r2SCAN run on reduced-density amorphous InGaZnO4 (ρ = 5.24 g cm⁻³), O atom (bonded to 2 In and 1 Ga; to 2 In and 2 Ga without the defect; 3.96 Å from the defect) at an O vacancy holding two H (charge +2; as one H on metal and a hydroxyl; the missing O was bonded to 1 In, 1 Ga and 1 Zn; nearest metals Ga at 1.6 Å, Zn at 2.0 Å, Zn at 3.0 Å, In at 3.0 Å and In at 3.6 Å) (remark: such values missed their lab check; a learned potential made the glass) finished: quadrupole coupling C_Q of ¹⁷O = -2.58 MHz, field-gradient asymmetry η = 0.58